Computed values

Task: estimate the r2SCAN ΔSCF on r2SCAN+rVV10 geometries result for a Mo atom (in C10H24MoN3; bonded to 3 N, and to 2 Mo of the surface) of reacted Mo(NtBu)2(NMe2)2 (split into C10H24MoN3 (on Mo) and C2H6N (on Mo)) on bare Mo(110) surface (coverage = 0.65/nm2) (remark: its lab check passed, but had no case like this; other products may be lower; less sure for a transition metal in a compound).
Answer: Mo 3d5/2 binding energy (referenced to the Fermi level, calibrated to one measured line) 228.35 eV, Mo 3d5/2 binding energy shift relative to the substrate peak 0.46 eV, initial-state part of BE(Mo 3d5/2) − BE(substrate Mo 3d5/2) 0.53 eV and screening component of the substrate-referenced molybdenum 3d5/2 binding-energy shift -0.07 eV